Calculated properties

Cu$_{11}$Au$_{7}$Si$_{2}$(22$\bar{3}$) slab (Cm) by r2SCAN => surface energy σ 1.22 J/m^2
ThTiN$_{2}$(011) slab (Pnma) by r2SCAN => surface energy σ 1.84 J/m^2
HfZrO$_{4}$(001) slab (P$\bar{4}$m2) by r2SCAN => surface energy σ 1.39 J/m^2
Ti2CoAl3 (R-3m), (11-20) surface by r2SCAN => surface energy σ 1.93 J/m^2